Computed values

compound, symmetry, functional, enthalpy of formation [eV per atom]
monoclinic Ca2ZnGe2, C2/m, r2SCAN, -0.64